When the Cl_S defect (4-fold site) in V3S4 in P63/m (1 of 16 replaced) is calculated with PBEsol, the substitution energy is 0.41 eV. We ran mBEEF on IrCu in Fddd and found that its density of states within about 0.4 eV of the Fermi level is 0.881 states/eV per atom. When the neutral Al_Ni defect in LaNi2Al3 in P6/mmm (54 atoms per supercell) is calculated with HSE06, the density of states within about 0.4 eV of the Fermi level is 0.434 states/eV per atom. When the ordered HgSe0.6Te0.4(010) surface in Imm2 (film thickness 11.1 Å) is calculated with HSEsol, the electron affinity is 4.71 eV. We ran SOGGA on the NbAu2(001) surface in Cmcm (film thickness 7.2 Å) and found that its calculated band gap is 0.00 eV. When Sc3Ga4Ge2 in P-62m is calculated with LDA (remark: doubtful: it includes the strain energy of another functional's geometry), the energy of formation is -0.59 eV/atom. We ran WC on the SrPt2In2(010) surface in C2/m (film thickness 8.8 Å) and found that its work function is 3.80 eV. We ran PBEsol on the neutral Va_P defect (site 7 of 7) in In5GaAlP7 in R3m (42 atoms per supercell) (remark: doubtful: the moment doesn't fit the electron count, so bands are partly filled on this k-mesh) and found that its net spin moment of the cell is 0.766 μB and its largest spin moment on one atom is 0.080 μB. When Cr substituting for Ti in corundum-type Ti2O3 in R-3c (12.5% Cr) is calculated with HSE06 (remark: doubtful: the cells may be in different spin or electronic states, so their differences needn't come from the stated change), the density of states within about 0.4 eV of the Fermi level is 0.001 states/eV per atom. When the CaMgGa2Al(100) surface in I-4m2 (film thickness 10.6 Å) is calculated with r²SCAN+rVV10, the surface energy is 1.17 J/m2. We ran HSE06 on the (100) surface of ZrNb2N in P4/nmm (4.9 Å film) and found that its calculated band gap is 0.00 eV. We ran vdW-DF2 on the Cu_Ge defect in orthorhombic perovskite ZnGeO3 (1 of 8 replaced) (remark: doubtful: it includes the strain energy of another functional's geometry) and found that its substitution energy is 3.94 eV. We ran r2SCAN on the Cd_Al defect (next to 8 Al and 2 Ga) in ordered Al0.5Ga0.5 in Amm2 (1 of 15 replaced) and found that its lattice constant a is 8.943 Å, its lattice constant b is 2.785 Å, its lattice constant c is 8.573 Å, its mean distance from the doped site to its 10 nearest neighbours is 2.879 Å and its change in volume per atom is 1.335 %. When the Sb_Se defect (site 1 of 3) in TaW3S2Se6 in P-6m2 (1 of 18 replaced) is calculated with rVV10, the density of states within about 0.4 eV of the Fermi level is 0.230 states/eV per atom. When the neutral Pt_Zr defect (15-fold site) in Zr5Rh2Pt in Fmmm (32 atoms per supercell) is calculated with PBEsol, the density of states within about 0.4 eV of the Fermi level is 1.033 states/eV per atom. We ran BEEF-vdW on the Pt_Au defect (5-fold site) in La2IrAu3Ga4 in C222 (1 of 9 replaced) and found that its density of states within about 0.4 eV of the Fermi level is 0.586 states/eV per atom. When the neutral Va_Cd defect (site 1 of 2) in ordered Cd0.25Zn0.75O in Pm (32 atoms per supercell) is calculated with r2SCAN, the mean outward shift of the defect site's first shell of neighbours is 0.114 Å and the largest shift of a host atom is 0.261 Å. When MgNi9Sb2 in P4/mmm is calculated with PBEsol, the lattice constant a is 3.663 Å and the lattice constant c is 10.87 Å. When a nanosheet of BiSbSeTe2 in R3m (1L) is calculated with rev-vdW-DF2, the mean distance to the nearest neighbour is 2.993 Å, the height between the outermost atoms is 7.395 Å and the lattice constant a is 4.255 Å. When the FrRbCu2Te2(010) surface in Cm (film thickness 8.7 Å) is calculated with r²SCAN+rVV10, the ionization energy is 4.08 eV. We ran PET-MAD-S 1.6 (machine-learned potential) on the Ti2Pd2In(100) surface in P4/mbm (film thickness 7.4 Å) and found that its surface energy is 1.76 J/m2. When the MgPdGa(10-10) surface in P-62m (film thickness 21.3 Å) is calculated with LDA, the density of states within about 0.2 eV of the Fermi level is 0.355 states/eV per atom. We ran r²SCAN+rVV10 on the neutral Va_W defect (site 3 of 3) in NbW3Se6Te2 in Pm (24 atoms per supercell) (remark: doubtful: the cells may differ in a second way, such as a distortion that only some of them made, so their differences needn't come from the stated change) and found that its density of states within about 0.4 eV of the Fermi level is 0.409 states/eV per atom. When the (110) surface of TaNbNi in Fmmm (6.3 Å film) is calculated with HSE12s, the density of states within about 0.2 eV of the Fermi level is 0.875 states/eV per atom.